Simulation summary

cubic indium(III) oxide, point defect Va_In, charge 0, spin 1/2, on the In site with 6 O at a mean 2.19 Å, about C2 symmetry, nucleus: In with 6 O at 2.10 to 2.31 Å, 4.47 Å from the atom with the most spin, mean of 2 alike / HSE06 (remark: the isotropic part lacks core polarization) / isotropic ¹¹⁵In hyperfine coupling a: -2.26 MHz / axial ¹¹⁵In hyperfine coupling b (A∥ = a + 2b): 0.14 MHz
IGZO [No. 10], point defect Va_In, Ga and Zn ordered in rows, charge 0, spin 1/2, on the In site with 6 O at a mean 2.19 Å, about C1 symmetry, nucleus: In with 6 O at 2.08 to 2.41 Å, 2.41 Å from the atom with the most spin / r2SCAN on HSE06 geometries (remark: the state is in doubt; the isotropic part lacks core polarization) / isotropic ¹¹⁵In hyperfine coupling a: -28.5 MHz / axial ¹¹⁵In hyperfine coupling b (A∥ = a + 2b): -0.93 MHz